First-principles data

With hybrid DFT (HSE06), we obtain for Hf substituting for Ti in Ti2TaCo3 (P4/mmm) (1 in 8) (remark: doubtful: it includes the strain energy of another functional's geometry) a substitutional energy of -8.14 eV. With SG4, we obtain for Sb substituting for Si (site 1 of 2) in SrCaAuSi3 (Fmmm) (1 in 12) (remark: doubtful: it includes the strain energy of another functional's geometry) a substitutional energy of 0.55 eV. Calculations on Ge_Co in Heusler Co₂FeSi (1 in 16) with hybrid DFT (HSE06) yield a substitutional energy of 3.16 eV. Calculations on Ga substituting for Al in a sheet of AlAsSiS (1 in 12) with hybrid DFT (HSE06) yield a substitutional energy of 0.52 eV. With DFT (LDA), we obtain for Ga_Al in tetragonal CaCu₂Al₂ (I4/mmm) (1 in 10) (remark: doubtful: it includes the strain energy of another functional's geometry) a substitutional energy of -0.06 eV. With OFR2, we obtain for Nb substituting for W (site 1 of 3) in W3Rh5 (Amm2) (1 in 12) (remark: doubtful: it includes the strain energy of another functional's geometry) a substitutional energy of -0.76 eV. Calculations on B_N (next to 1 Hf, 4 Nb and 1 Ti) in tetragonal HfTi₂NbN₄ (P4mm) (1 in 16) with PET-OMAD-S (machine-learned potential) yield a substitutional energy of 1.26 eV. With MACE-MPA-0 (machine-learned potential), we obtain for Ni_Nb in WC-type NbN (1 in 18) a substitutional energy of 3.20 eV. Calculations on Hf_Nb (4-fold site) in orthorhombic Nb₅Si₃ (Fmmm) (1 in 20) with DFT (LDA) (remark: doubtful: it includes the strain energy of another functional's geometry) yield a substitutional energy of -0.15 eV. Calculations on Ta_Hf in hexagonal Hf₂Zr₃Sb₃ (P6₃/mcm) (1 in 8) with r²SCAN+SOC yield a substitutional energy of 0.83 eV. With hybrid DFT (HSE06), we obtain for P_N (site 1 of 3) in triclinic NaC₄N₃ (P-1) (1 in 18) a substitutional energy of 1.66 eV. With DFT (LDA), we obtain for In_Zn in monoclinic Cd₃ZnS₃Se (Cm) (1 in 4) (remark: doubtful: it includes the strain energy of another functional's geometry) a substitutional energy of 1.04 eV. With DFT (LDA), we obtain for Hg_In (site 1 of 2) in tetragonal Ti₂In₅ (P4/mbm) (1 in 20) (remark: doubtful: it includes the strain energy of another functional's geometry) a substitutional energy of -0.54 eV. With rev-vdW-DF2, we obtain for Te_Se in orthorhombic Mo₃VS₆Se₂ (Imm2) (1 in 4) (remark: doubtful: it includes the strain energy of another functional's geometry) a substitutional energy of 0.75 eV. Calculations on Pb_Sb in monoclinic Ag₂SnSbTe₄ (P2/m) (1 in 4) with SevenNet-0 (machine-learned potential) yield a substitutional energy of -0.56 eV. With DFT-PBEsol, we obtain for Ir substituting for Pt (4-fold site) in Y2FePt3Ge4 (P-4m2) (1 in 12) a substitutional energy of 0.26 eV.